Simulation summary

Within DD-PBE0 on HSE06 geometries, Y replacing La (Y_La) in A-lanthanum oxide (charge -1, spin 1/2, about Cs symmetry, nucleus: La with 7 O at 2.37 to 2.90 Å, 3.73 Å from the atom with the most spin, mean of 2 alike) (remark: hardly checked against measurements for such a metal; the defect's images may have set the spin's place; the orbital term is left out, and may be large; the isotropic part lacks core polarization) is found to have an isotropic part of the ¹³⁹La hyperfine tensor of -11.0 MHz and an axial component T of the ¹³⁹La A-tensor (A∥ = a_iso + 2T) of 4.02 MHz.